DFT results

Crystal, Case, Theory, Remark, s-projected atomic spin population (PAW sphere) [electrons], p-projected spin density integrated over the atomic PAW sphere [electrons], Atomic d spin population ρ_d within the PAW radius [electrons]
amorphous-phase InGaZnO4, "Zn atom (neighbours O at 1.96, 1.97, 1.97 and 2.08 Å; H at 1.73 Å; nearest metal Zn at 2.79 Å; 1.73 Å from the defect) at interstitial H (charge 0; as H on metal; nearest metals Zn at 1.7 Å, Zn at 1.8 Å, In at 2.4 Å, Zn at 2.5 Å and In at 3.2 Å)", LAK on r2SCAN geometries, a learned potential made the glass; this form is never the stable one in HSE06, -0.009, -0.002, 0.067